Within r²SCAN ΔSCF, a magnesium–zinc defect pair (Mg$_{In}$–Zn$_{In}$) in bixbyite indium oxide (charge 0, on the In site with 6 O at 2.13 to 2.23 Å, atom: O with 1 O at 1.52 Å, 1 Mg at 2.05 Å and 2 In at 2.37 to 2.39 Å, 2.1 Å from the defect) (remark: such values missed their lab check; less sure, as charge may have moved towards the hole) is found to have a ΔBE(O 1s) vs. defect-free bulk of 2.08 eV and a core-hole screening component of the oxygen 1s XPS chemical shift vs. the defect-free crystal of 0.25 eV.
Within HSE06 hybrid DFT, a lithium–beryllium defect pair (Li$_{Ga}$–Be$_{i}$) in hexagonal gallium nitride (total magnetic moment 1 μB for q = +1 and 0 μB for q = 0) (remark: it has rearranged away from the named sites; the same atoms are lower as another defect) is found to have a configuration-coordinate difference ΔQ between the q = +1 and q = 0 equilibrium geometries of 1.93 amu^½ Å and a maximum displacement of any atom between the q = +1 and q = 0 geometries of 0.16 Å.
Within DD-PBE0 on HSE06 geometries, a chlorine–lithium defect pair (Cl$_{O}$–Li$_{Ga}$) in beta-gallium oxide (charge +1, spin 1, on the Ga site with 4 O at a mean 1.84 Å and the O site with 3 Ga at a mean 1.91 Å, about Cs symmetry, nucleus: Cl with 1 Li at 2.24 Å and 2 Ga at 2.35 Å, part of the defect, 3.01 Å from the atom with the most spin) is found to have a ³⁵Cl quadrupole coupling constant of 15.6 MHz and a spin density integrated over the atom's Voronoi cell of 0.021 electrons.
Within a collision-limit estimate on CCSD(T)//PBE0-D3(BJ) with Lindemann falloff, the gas-phase reaction Ru(Me-amd)2(CO)2 → Ru(Me-amd)(CO)2 + Me-amd (Me-amd: N,N'-dimethylacetamidinate) (remark: not checked against measurements; the program warned about an electronic state) is found to have an upper bound on the rate constant as log10(k/s⁻¹), 300 °C, 100 Pa N$_{2}$ of -8.1.
Within DD-r²SCAN, a beryllium–nitrogen defect pair (Be$_{Si}$–N$_{C}$) in 4H-silicon carbide (lowest-energy structure taken separately for each charge) (remark: not checked against measurements) is found to have an algebraically smallest eigenvalue of P$_{ij}$, the elastic dipole tensor, in the 0 charge state (positive if the crystal expands) of -7.8 eV, a middle principal value of the elastic dipole tensor P$_{ij}$ at q = 0 (positive = expands the crystal) of -3.9 eV and a highest principal component of the elastic dipole tensor, P$_{max}$ (charge state 0, positive for expansion of the host) of -2.9 eV.
the reaction AlH(N(CH3)2)* → AlH* + N(CH3)2* on Al/Cu-terminated η2-CuAl(001) (axes b < c < a) was studied in RPBE//rev-vdW-DF2, where its transition-state energy relative to the adsorbed reactant equals 0.94 eV.
Within r²SCAN-D4/SMD//B3LYP-D4 with no outer waters, [Pt(OH)$_{4}$(H$_{2}$O)$_{2}$](aq) + C$_{3}$H$_{4}$O$_{4}$ ⇌ [Pt(C$_{3}$H$_{2}$O$_{4}$)(OH)$_{2}$(H$_{2}$O)$_{2}$](aq) + 2 H$_{2}$O (ligand, in any protonation state: malonate) (remark: not checked against measurements, and ωB97M-V/SMD's mean absolute error on binding constants is 9.3 log units) is found to have a common logarithm of the reaction equilibrium constant at 25 °C of 10.6.
one Ru atom replacing one Al atom 2.9 Å under the Al-terminated (100) face of NiAl was studied in rev-vdW-DF2 (remark: this method missed its lab check on pure metals), where its E$_{seg}$ (vs. equivalent site 5.7 Å deep, negative when this site is preferred) equals -0.71 eV.
Within PBEsol on r²SCAN+rVV10 geometries, the TiN/o-Hf$_{0.5}$Zr$_{0.5}$O$_{2}$/TiN stack in short circuit ((001)-oriented Pca2_1 film, Ti-terminated (111) electrodes) (8 cation planes thick, ordered alloy, rock-salt TiN strained to fit the film, abrupt single-domain model, polarization counted from cubic fluorite, with Mo in place of the metal of the electrode's first plane at its top interface) (remark: not checked against measurements) is found to have a Φ$_{Bn}$(P↑) − Φ$_{Bn}$(P↓), averaged over both interfaces of 0.52 eV and an E$_{up}$ − E$_{down}$ per unit area of -1.08 J m⁻².
Within r2SCAN meta-GGA, an O atom (bonded to 1 In and 3 Zn; 3.35 Å from the defect) at an O vacancy holding one H (charge -1; as H on metal; the missing O was bonded to 2 In and 1 Zn; nearest metals In at 1.7 Å, Zn at 1.8 Å, In at 2.6 Å, Zn at 2.8 Å and In at 3.0 Å) in amorphous indium zinc oxide with an atomic In:Zn ratio of 1:5 (remark: not checked against measurements; a learned potential made the glass; it may ionize in a larger cell; metals trap two of the electrons, and in HSE06 such forms are almost never as stable as charge +1; without the cell's charged background, about 0.2 eV higher per unit of positive charge; with the core hole its sign may differ) is found to have a ΔE$_{B}$(O 1s, initial state) with respect to the pristine-film O average of 0.30 eV and a change in the atom's initial-state O 1s binding energy on introducing the defect of 0.06 eV.
Within harmonic transition-state theory on r²SCAN+rVV10//rev-vdW-DF2, the reaction Rh(hfac)(CO)* → Rh(hfac)* + CO* on Rh(100) (hfac: hexafluoroacetylacetonate) (remark: the same calculation in rev-vdW-DF2 missed its lab check on barriers) is found to have a log₁₀ of the forward rate constant k$_{f}$ (s⁻¹) at 200 °C of 8.4, a log₁₀ of the forward rate constant k$_{f}$ (s⁻¹) at 300 °C of 9.2 and a log₁₀ of the forward rate constant k$_{f}$ (s⁻¹) at 400 °C of 9.7.
the reaction cyclo[CH(SiI)CHCHCHCH]* → (Cp)* + SiI* on Mo/Si-terminated tetragonal MoSi2(110) was studied in RPBE//rev-vdW-DF2 (remark: not checked against measurements), where its reaction energy at infinite separation of the adsorbed species equals 0.15 eV.
the reaction AlH3(N(CH3)3)* → AlH3* + N(CH3)3* on Al-terminated Al3Ta(110) precovered with 15.1 F per nm² (supercell area of 1.4 nm²) was studied in RPBE//rev-vdW-DF2 (remark: the layer has a lower arrangement that the search missed; the surface itself rearranges; counts from the reactant's rearranged layer; the top may be too high, as its layer is in a higher form than the reactant's; the search may have missed a lower arrangement of the layer; may include a further rebuilding of the surface; any barrier to entering the layer is left out; only an estimate, as no saddle converged), where its apparent activation barrier, referenced to the gas-phase reactant equals 0.20 eV.
a Zn monomer on Ir(111) was studied in r²SCAN+rVV10 (remark: this method missed its lab check on barriers), where its hopping barrier along the easiest diffusion direction equals 0.143 eV.
the reaction 1/3 [CuCl]3(g) + 1/2 H2(g) → Cu(s) + HCl(g) was studied in RPBE//rev-vdW-DF2 (remark: this method missed its lab check, putting depositions too far uphill), where its ZPE-uncorrected reaction energy (electronic energies only) equals -0.01 eV, its reaction Gibbs energy at 200 °C with all gaseous species at partial pressures of 1 bar equals -0.07 eV, its reaction Gibbs energy at 300 °C with all gaseous species at partial pressures of 1 bar equals -0.08 eV and its reaction Gibbs energy at 400 °C with all gaseous species at partial pressures of 1 bar equals -0.10 eV.
interstitial C near the interface of nitrided SiO2 on the polar faces of 4H-SiC (5.4 Å into the 4H-SiC from interface 2, the C face, (000-1), of 4H-SiC against nitrided SiO2, bonded to 1 C + 2 Si at charge +2, bonded to 4 Si at charge -2) was studied in TASK (remark: one site in one model; shallow levels aren't counted; the defect moves or rebonds away from this site; its depth differs with its charge), where its stable charge state q at E$_{F}$ = E$_{V}$ (4H-SiC) equals 2 e and its defect charge state with the Fermi level at the conduction band edge of 4H-SiC equals -2 e.
Within RPBE//rev-vdW-DF2, atomic O adsorbed on Al/Co-terminated CoAl(110) precovered with 6.6 CO per nm² (0.91 nm² cell) (remark: the same calculation in rev-vdW-DF2 missed its lab check on clean surfaces) is found to have a reaction energy of formation from gaseous H$_{2}$O and gaseous H$_{2}$ of -0.63 eV and an adsorption energy relative to that on the clean surface (positive = destabilized) of -0.32 eV.
the Si–N scission of a water-solvated silicon nitride cluster (SiF$_{3}$-NHSiH$_{3}$) by H$_{3}$PO$_{4}$ in combination with the H$_{3}$O⁺ cation (explicit solvation by 3 extra waters, 1 molar etchant in preassociated form, associative channel) was studied in LC-ωPBE-D3(BJ)/SMD//B3LYP-D4 (remark: this method missed its lab check), where its G$_{rel}$ of the reactant complex (RC) at 25 °C, with the infinitely separated reactants set to zero equals 37.0 kJ/mol, its G$_{rel}$ of the 1st intermediate (adduct, T = 25 °C, referenced to separated reactants) equals 21.1 kJ/mol, its free energy of the hydrogen-transfer transition state TS2 with respect to the isolated reactants at 25 °C equals 32.6 kJ/mol, its ΔG of the second intermediate vs. separated reactants (adduct, 25 °C) equals -9.1 kJ/mol, its ΔG‡ of TS3 for Si–O formation with H transfer at 25 °C, measured from the separated reactants equals 1.2 kJ/mol and its free energy of adduct intermediate IM3 with respect to the isolated reactants at 25 °C equals -36.5 kJ/mol.
Within r²SCAN with HSE06 band edges, an arsenic-for-nitrogen substitution (As$_{N}$) in Al$_{7}$BN$_{8}$ in #8 (chemically ordered alloy, host site 2a with 1 B/3 Al coordination, d$_{avg}$ = 1.83 Å, in the growth limit that most favors the defect, μ_As = 0 eV and μ_N = -2.01 eV vs. the elements) (remark: the host itself is unstable; the chemical potentials are unsure; not converged with the cell's size; not checked against measurements) is found to have a defect formation energy at the valence band maximum (q = +2) of 0.55 eV, a defect formation energy at the valence band maximum (q = +1) of 1.97 eV, a defect formation energy at the valence band maximum (q = 0) of 3.40 eV and a defect formation energy at mid-gap of 3.40 eV.
Within r²SCAN ΔSCF on HSE06 geometries, an O atom (bonded to 2 Si at 1.61 to 1.67 Å with an angle of 131°; 3.1 Å from the defect's centre; 1.5 Å into the amorphous SiO2 from the interface) at a Si dangling bond (backed by two Si and one Ge, a centre of the Pb family) (charge -1; 0.7 Å into the Si0.75Ge0.25 from the interface) in a stack of SiO$_{2}$ on Si$_{0.75}$Ge$_{0.25}$(001) pseudomorphic to Si (remark: atoms' shifts narrowly missed their lab check; one small model of the interface; the alloy is an ordered stand-in) is found to have a ΔBE(O 1s) vs. the interior mean of defect-free amorphous SiO$_{2}$ of -1.50 eV.
Within r2SCAN meta-GGA, an O atom (bonded to 1 In and 3 Zn; to 1 In and 2 Zn without the defect; 3.20 Å from the defect) at an O vacancy holding one H (charge -1; as H on metal; the missing O was bonded to 2 In and 2 Zn; nearest metals Zn at 1.7 Å, In at 2.2 Å, Zn at 2.3 Å, In at 2.6 Å and Zn at 3.7 Å) in amorphous In-Ga-Zn oxide (In:Ga:Zn = 3:1:1) (remark: such values missed their lab check; a learned potential made the glass; it may ionize in a larger cell; metals trap two of the electrons, and in HSE06 such forms are almost never as stable as charge +1) is found to have a ¹⁷O quadrupole coupling constant (C_Q) of -2.49 MHz and an EFG asymmetry parameter η of 0.57.
Within r2SCAN meta-GGA, interstitial O near the interface of ZrO$_{2}$/SiO$_{2}$ on Si(001) (4.7 Å into the amorphous ZrO2 from interface 3, the second interface of SiO2 with ZrO2, bonded to 1 Si + 2 Zr at charge -2) (remark: one site in one model; shallow levels aren't counted; includes a wider rearrangement of the stack; the defect moves or rebonds away from this site) is found to have a Fermi-level-independent charge state within the band gap of Si of -2 e.
The band of the symmetric C-H stretch of CH2 bonded to C and Si (one mode per cell) at the reacting site after the step O-H* + O-Si(nPr)Cl2* → (O)2Si(nPr)Cl* + HCl (earlier: Si(nPr)Cl3 binds at O-H and loses Cl as HCl) on amorphous SiO2 with 4.1 OH per nm² (1.5 nm² cell) was studied in rev-vdW-DF2 (remark: one small patch, and a learned potential made the glass; the product may have lower forms), where its bond length averaged over the stretching bonds equals 1.107 Å.
Within HSE06 hybrid DFT, W on Hf's site next to interstitial H in HfZrO4 in Pc (polar orthorhombic phase, Hf and Zr in alternate (001) planes, charge -1, spin 1, about C1 symmetry, nucleus: O with 1 Hf at 2.03 Å and 2 Zr at 2.03 to 2.13 Å, 2.93 Å from the atom with the most spin) is found to have a ¹⁷O HFC principal value A$_{ii}$ (lowest in magnitude) of -5.18 MHz, an oxygen-17 hyperfine interaction tensor eigenvalue with the middle absolute value of -5.22 MHz, a principal component of A(¹⁷O) with the largest absolute value of -7.52 MHz and a core contribution to the ¹⁷O Fermi contact term of 0.28 MHz.
restructured clean m-ZrO$_{2}$(001) after adsorption of 8.4 HBr molecules per nm² (1.07 nm² supercell) was studied in r²SCAN+rVV10 (remark: a rebuilt layer, which a real surface needn't reach), where its mean atoms-in-molecules (AIM) charge by Bader partitioning for added H with O coordination number 1 equals 0.62 e and its d_H-O (avg.), added H bound to 1 O equals 0.981 Å.
Within ωB97M-V/SMD//B3LYP-D4, the cleavage of the Si–N bond in the silicon nitride model cluster Si(NHSiH$_{3}$)(OH)$_{2}$-NHSiH$_{3}$ by aqueous OH⁻ in the presence of N(CH$_{3}$)$_{4}$⁺ (explicit solvation by 3 extra waters, 1 molar etchant in preassociated form, associative channel) (remark: this method missed its lab check; in ωB97M-V/SMD it lies below a neighboring minimum, so is no barrier from that side) is found to have a Gibbs free energy of TS3 (Si-N bond cleavage and H transfer) relative to the separated reactants at 25 °C of 28.8 kJ/mol.
Within r²SCAN+rVV10, the band of the Ti-Cl stretch of Cl bonded to Ti (mixed with the symmetric Ru-Ti stretch of Ti bonded to Cl and three Ru; one mode per cell) at the reacting site after the step TiCl2* → TiCl* + Cl* (earlier: TiCl4 dissociates at its bond to Cl, then the fragment gives Cl to the face) on Ru(0001) (clean) (1.0 nm² surface cell) (remark: such values missed their lab check in r2SCAN+rVV10; the product may have lower forms) is found to have a band position (harmonic approximation) of 455 cm-1.
Within HSE06-D3(BJ)//r²SCAN+rVV10, the reaction Co* + en(g) → Co(en)* (en = ethylenediamine) at the added Co atom (originally bonded to 4 Cl) on CoCl$_{2}$ (10$\bar{1}$4) with one CoCl$_{2}$ unit added (1.49 nm² supercell) (remark: not checked against measurements) is found to have a ligand-uptake reaction energy of -2.41 eV.
The reaction O-H* + Hf(NMe2)4 → O-Hf(NMe2)3* + HNMe2 (first ligand exchange) on hydroxylated rutile SnO2(110), with 4.7 terminal OH and 4.7 bridging OH per nm² (1.29 nm² cell) was studied in rev-vdW-DF2//r²SCAN+rVV10 (remark: not checked against measurements; a structure isn't fully relaxed; charge probably enters the slab's conduction band, so it's sensitive to the k-mesh and method; sensitive to the slab's thickness), where its overall reaction energy at the best site found, separated reactants to separated products equals -1.79 eV.
An In atom (bonded to 6 O; to 5 O without the defect; 3.63 Å from the defect) at an O vacancy (charge +2; the missing O was bonded to 4 In; nearest metals In at 2.2 Å, In at 2.3 Å, In at 2.3 Å, In at 2.5 Å and In at 3.6 Å) in amorphous indium gallium oxide with an atomic In:Ga ratio of 2:1 was studied in r2SCAN meta-GGA (remark: not checked against measurements; a learned potential made the glass; without the cell's charged background, about 0.2 eV higher per unit of positive charge; with the core hole its sign may differ), where its ΔE$_{B}$(In 1s, initial state) with respect to the pristine-film In average equals 0.16 eV and its change in the atom's initial-state In 1s binding energy on introducing the defect equals 0.25 eV.
Within r²SCAN on HSE06 geometries, a sulfur–tungsten defect pair (S$_{O}$–W$_{Hf}$) in baddeleyite-type hafnium oxide (charge 0, spin 1, on the O site with 3 Hf at a mean 2.08 Å, about C1 symmetry, nucleus: S with 1 W at 2.28 Å and 2 Hf at 2.39 to 2.53 Å, part of the defect, 2.28 Å from the atom with the most spin) is found to have a ³³S quadrupolar coupling constant C$_{Q}$ of 7.95 MHz and a spin density integrated over the atom's Voronoi cell of 0.063 electrons.
dissociation of adsorbed HBr into adsorbed Br and H on Si-terminated HfSi(210), lattice axes ordered b < c < a was studied in rev-vdW-DF2 (remark: the saddle is mainly another motion than the bond's breaking), where its transition-state Br–H bond length for the bond being broken equals 1.46 Å, its abs(ν$_{imag}$) at the TS, rigid slab equals 243 cm-1, its total net Bader charge of the adsorbed species in the TS geometry equals -0.03 e and its ΔE$_{ZPE}$‡ for the forward reaction equals -0.03 eV.